Calculated properties

| compound | method | energy change on exchange with a surface atom [eV] |
|---|---|---|
| isolated Cu adatom on Pd(100) | DFT-PBEsol | 0.215 |